Calculated properties

Within r2SCAN+rVV10, the removal of one surface atom as SiBr(g) on initially bare Si0.5Ge0.5(100), with buckled dimers (p(2×2)), after adsorbing 6.5 Br per nm² (1.23 nm² surface cell) (remark: not checked against measurements; an upper bound; one random arrangement of the alloy) is found to have a removal energy (at the easiest site found, with any ligands taken from the surface) of 5.53 eV.
The removal of one surface atom as Cu(g) on clean Cu(111) surface after uptake of 4.6 Br atoms/nm² (0.66 nm² surface cell) was studied in rev-vdW-DF2//r2SCAN+rVV10 (remark: not checked against measurements; an upper bound), where its removal energy (at the easiest site found, with any ligands taken from the surface) equals 4.04 eV.
Within r2SCAN+rVV10, the removal of one surface atom as SiCl3(g) on bare buckled-dimer Si(100), p(2×2) cell, following chlorine adsorption to 8.5 × 10¹⁴ cm⁻² (1.18 nm² surface cell) (remark: not checked against measurements; a rebuilt layer, which a real surface needn't reach; an upper bound) is found to have a removal energy (at the easiest site found, with any ligands taken from the surface) of 2.82 eV.
Within RPBE//r2SCAN+rVV10, the removal of one surface atom as HfF4(g) on initially bare monoclinic HfO2(-111), after replacing 3.1 O per nm² by 2 F each (1.31 nm² cell) (remark: not checked against measurements; an upper bound) is found to have a removal energy (at the easiest site found, with any ligands taken from the surface) of 3.22 eV.